Calculated properties

DFT (r2SCAN) run on La2Ir5P2 (P4/mmm) finished: interband ε2 (0.5 eV) = 12, interband ε2 (0.75 eV) = 30, interband ε2 (1 eV) = 60, interband ε2 (1.25 eV) = 43, interband ε2 (1.5 eV) = 31, interband ε2 (2 eV) = 24